Formula & Space group & Theory & Result \\
\hline
Cd4Te3Se & P-43m & GGA-PBEsol & density 5.793 g/cm³; mean distance to the nearest neighbour 2.721 Å; lattice constant a 6.393 Å; mean distance from Te to its 4 nearest neighbours 2.802 Å; mean distance from Se to its 4 nearest neighbours 2.672 Å \\
orthorhombic Ge3 Si2 Sn1 & Cmc2$_{1}$ & GGA-PBE & density 4.494 g/cm³; mean distance to the nearest neighbour 2.462 Å; lattice constant a 12.23 Å; lattice constant b 7.066 Å; lattice constant c 6.720 Å; mean distance from Si to its 4 nearest neighbours 2.429 Å \\
Y2FeCo3B4 & C222 & GGA-PBEsol & density 6.521 g/cm³; mean distance to the nearest neighbour 2.152 Å; lattice constant a 5.016 Å; lattice constant b 9.183 Å; lattice constant c 5.017 Å; mean distance from Co to its 4 nearest neighbours 1.984 Å \\
orthorhombic Br1 Cl5 Cs2 Ge1 Sn1 & Pmmm & GGA-PBEsol & density 3.749 g/cm³; mean distance to the nearest neighbour 2.888 Å; lattice constant a 5.377 Å; lattice constant b 5.477 Å; lattice constant c 10.74 Å; mean distance from Br to its 2 nearest neighbours 2.739 Å \\
orthorhombic Cd1 Mg1 O1 S2 Zn1 & Cmc2$_{1}$ & GGA-PBE & density 4.110 g/cm³; mean distance to the nearest neighbour 2.246 Å; lattice constant a 3.811 Å; lattice constant b 20.23 Å; lattice constant c 5.917 Å; mean distance from O to its 4 nearest neighbours 2.057 Å \\
monoclinic B4 Fe1 Ni2 Os1 & Pm & GGA-PBE & density 9.885 g/cm³; mean distance to the nearest neighbour 1.992 Å; lattice constant a 4.010 Å; lattice constant b 3.082 Å; lattice constant c 5.528 Å; β of the conventional cell 91.18 ° \\
monoclinic Ba1 Ca15 Sr2 & C2/m & r²SCAN & density 1.849 g/cm³; mean distance to the nearest neighbour 3.956 Å; lattice constant a 13.30 Å; lattice constant b 12.01 Å; lattice constant c 11.36 Å; β of the conventional cell 115.2 ° \\
cubic Cd3 O4 Zn1 & P-43m & GGA-PBE & density 6.202 g/cm³; mean distance to the nearest neighbour 2.090 Å; lattice constant a 4.999 Å; mean distance from Zn to its 4 nearest neighbours 2.011 Å; mean distance from Cd to its 4 nearest neighbours 2.221 Å \\